Computed values

With SevenNet-l3i5 (machine-learned potential), we obtain for Cd2Zn3O5 (#44) a volume per atom of 14.1 Å^3/atom.
Calculations on Mg8S7Se (#156) (uniaxially strained by -1% along [1-100]) with HSE06@PBE yield a theoretical minimum vertical band gap of 3.482 eV.
With DFT (PBE), we obtain for LaYNb2O8 (#5) (uniaxially strained by -1% along [010]) a strain energy Es of 0.567 meV per atom and a longitudinal stress in uniaxial tension (+) or compression (−) of -1.382 GPa.
Calculations on Mg5CdO6 (#12) (cell parameters taken from Mg5ZnO6) with DFT (PBE) yield an average nearest-neighbour interatomic distance of 2.086 Å and an average distance from the Cd site to its 6 nearest neighbors of 2.258 Å.
With PET-MAD-S 1.6 (machine-learned potential), we obtain for TiSiC2 (#156) a volume per atom of 11.7 Å^3/atom.
Calculations on CaCN2 (#166) (uniaxially strained by +2.4% along [11-20]) with DFT (PBE) yield a static dielectric constant of 8.5.
Calculations on MgZn6O7 (#12) with DFT (PBEsol) yield a conduction-band effective mass of 0.20 mₑ.
With PBE+U, we obtain for Ca2MnGaO5 (#9) a length of lattice vector a of 16.00 Å, a unit-cell edge length b of 5.627 Å, a c-axis lattice parameter of 5.389 Å and a β (conventional cell) of 109.7 deg.
Calculations on Hf3Si3N8 (C2) with DFT (PBEsol) yield a theoretical density of 7.489 g/cm3, an average nearest-neighbour interatomic distance of 1.800 Å, a length of lattice vector a of 9.255 Å, a unit-cell edge length b of 7.349 Å, a c-axis lattice parameter of 6.590 Å and a β (conventional cell) of 133.6 deg.
Calculations on SnSi3Ge4 (#121) with HSE06@PBE yield a theoretical band gap of 0.97 eV.
Calculations on Co2PtPd (#99) with SevenNet-l3i5 (machine-learned potential) yield a c44 of 97.10 GPa.
With HSE06@PBE, we obtain for Sr2ZrPbO6 (#123) a theoretical minimum vertical band gap of 4.081 eV.